Calculated properties

- ZrSnO4 [#88]: r²SCAN (remark: doubtful: the cell and its end members may not have kept one structure) mixing energy relative to ZrO2 and SnO2 in the P42/nmc structure -20.60 meV/atom